Q: What does r2SCAN+D3(BJ)-ATM give for a (110) film of InAs (about 13 Å thick, with N for the outermost As)?
A: The work function φ is 4.69 eV.

Task: estimate the PW91 result for an ordered W0.5Mo0.5O2(100) slab (Cmmm) (13.9 Å thick film).
Answer: work function φ 5.42 eV

Task: estimate the LDA result for a nanosheet of NiPS4 (C2/m) (2 ML) (remark: doubtful).
Answer: work function φ 5.31 eV

Q: What does LDA give for the (100) surface of CoGa3 (P42/mnm) (12.5 Å film)?
A: The work function φ is 4.66 eV.

Q: What does LDA give for an Y4AgHg2In(11-20) slab (R-3m) (7.8 Å thick film)?
A: The work function φ is 3.18 eV.

Task: estimate the r2SCAN+D3(BJ) result for a slab cut parallel to the (110) plane of TlAs (thickness of about 9 Å, with substitution of the outermost As by Bi).
Answer: work function φ 4.05 eV

Task: estimate the LDA result for a nanosheet of NbSSe (P-3m1) (3 ML) (remark: doubtful).
Answer: work function φ 6.10 eV

Task: estimate the PBE result for a sheet of TaTe2.
Answer: work function φ 4.26 eV

Task: estimate the WC result for the (010) surface of MgZn3O4 (Amm2) (4.0 Å film).
Answer: work function φ 5.63 eV

Q: What does PBE give for a Hf2ZrTa3N6(10-10) slab (P-62m) (4.6 Å thick film)?
A: The work function φ is 3.92 eV.

Q: What does vdW-DF-cx give for a VMo4(010) slab (Fmmm) (8.9 Å thick film)?
A: The work function φ is 4.36 eV.

Measurements on Fe (bcc, Im-3m) find a work function of 4.81 eV (single crystal, (111) face, photoemission).
Q: What does r²SCAN give for a Fe(111) slab (Fm-3m) (15.7 Å thick film) (remark: doubtful)?
A: The work function φ is 5.22 eV.

Q: What does revPBE give for the (100) surface of Co2ZrSi2 (I4/mmm) (5.6 Å film)?
A: The work function φ is 4.13 eV.

Q: What does PBEsol give for an IrAl3(111) slab (Pm-3m) (11.1 Å thick film)?
A: The work function φ is 4.52 eV.

Task: estimate the PBE result for a CsCl-type ZrOs(110) slab (11.6 Å thick film).
Answer: work function φ 4.33 eV

Task: estimate the PBEsol result for a PtCdPb(110) slab (F-43m) (6.9 Å thick film).
Answer: work function φ 4.33 eV

Task: estimate the PBEsol result for an YCuAs2(100) slab (P4/nmm) (3.9 Å thick film).
Answer: work function φ 4.35 eV

Task: estimate the PBEsol result for a L12 FeNi3(111) slab (Pm-3m) (6.0 Å thick film).
Answer: work function φ 5.17 eV

Q: What does optB88-vdW give for the (010) surface of TiTa (Cmmm) (13.7 Å film)?
A: The work function φ is 4.78 eV.

Task: estimate the PBEsol result for a neutral Nd vacancy in a sheet of NdLaTe6 (calculated in a cell of 32 atoms) (remark: doubtful).
Answer: work function φ 5.15 eV

Q: What does PBE give for a (001) film of HfSi (about 8 Å thick, with Pd for the outermost Hf)?
A: The work function φ is 4.76 eV.

Q: What does PBEsol give for a CoNiSbI(11-20) slab (P3m1) (7.8 Å thick film)?
A: The work function φ is 4.40 eV.

Q: What does HSE06 give for a substitutional As impurity at the S site in a sheet of ordered GeSe0.75S0.25 (1/4 substitution)?
A: The work function φ is 4.77 eV.

As measured, Ru (hcp, P63/mmc) has a work function of 4.71 eV (298 K).
Task: estimate the LDA result for a Ru(111) slab (Fm-3m) (11.0 Å thick film).
Answer: work function φ 5.30 eV